formula & symmetry & theory & relative coherence contribution to the lattice thermal conductivity at 300 K (BTE, r2SCAN) [%] & κL anisotropy (max/min) at 300 K from the r²SCAN phonon BTE & κ_lat along the lowest-conductivity axis (T = 300 K, BTE, r²SCAN) [W/mK] & average relative linewidth ⟨Γ/ω⟩ at 300 K from the r2SCAN phonon Boltzmann equation [%] & lattice thermal conductivity (κxx + κyy + κzz)/3 at 300 K in r2SCAN [W/mK] \\
\hline
Ag2PbO2 & C2/c & Boltzmann equation in r2SCAN & 6.85 & 1.80 & 1.75 & 2.32 & 2.43 \\